Simulation summary

formula & symmetry & system & theory & remark & 3D migration energy barrier E$_{m}$ without zero-point correction [eV] & 3D diffusion barrier with r2SCAN zero-point correction [eV] \\
\hline
copper & Fm$\bar{3}$m & hydrogen interstitial migration & r²SCAN+rVV10 on rescaled r²SCAN geometries & the same calculation in r2SCAN missed its lab check on activation energies & 0.39 & 0.43 \\
Ta2N & P-31m & H migration by the interstitial mechanism & RPBE on rescaled r²SCAN geometries & not checked against measurements; reaching this path from the most stable site may cost more & 0.82 & 0.91 \\